Computed values

Task: estimate the revTPSS result for tetragonal RhTi₂ (space group #139) (+3% [001] uniaxial strain).
Answer: electronic density of states near the Fermi level (within about 0.2 eV) 0.459 states/eV per atom and average band velocity magnitude at EF 4.229 10⁵ m/s

Q: What does PBEsol give for orthorhombic Ba₂In₄IrPt (space group #38) (+2% axial strain along [010] at fixed cross-section) (remark: doubtful)?
A: The electronic density of states near the Fermi level (within about 0.2 eV) is 0.380 states/eV per atom.